Calculated properties

Substitutional tungsten on the aluminum site (WAl) in monoclinic ordered In₀.₁₂₅Al₀.₈₇₅N (Cm, No. 8) (atomically ordered alloy, substitution at the 4b Wyckoff site, 4 neighbouring N atoms, average site–N distance 1.90 Å) was studied in DD-RSH-CAM, where its distance from the W atom to its nearest neighbour, N (charge 0) equals 2.00 Å, its displacement of the W atom from the lattice site (charge 0) equals 0.22 Å, its distance from the W atom to its nearest neighbour, N (charge -1) equals 2.04 Å and its displacement of the W atom from the lattice site (charge -1) equals 0.27 Å. Within DFT-r2SCAN, W on B's site in BN (F-43m) (remark: this charge state isn't settled) is found to have a distance from the W atom to its nearest neighbour, N (charge -1) of 1.84 Å and a displacement of the W atom from the lattice site (charge -1) of 0.24 Å. Tungsten at an interstitial site (Wᵢ) in monoclinic YAl₃N₄ (Cm, No. 8) (alloy with an ordered atomic arrangement) was studied in DD-RSH-CAM (remark: the guest may have taken a host atom's site; this charge state isn't settled), where its distance from the W atom to its nearest neighbour, N (charge +6) equals 1.82 Å and its distance from the W atom to its nearest neighbour, N (charge +5) equals 1.85 Å. Interstitial W in ScAl7N8 (Cm) (an ordered alloy) was studied in DD-RSH-CAM, where its distance from the W atom to its nearest neighbour, N (charge 0) equals 2.20 Å. Interstitial W in GaAl7N8 (Cm) (an ordered alloy) was studied in DFT-r2SCAN (remark: this charge state isn't settled), where its distance from the W atom to its nearest neighbour, N (charge +3) equals 2.11 Å and its distance from the W atom to its nearest neighbour, N (charge +2) equals 2.08 Å.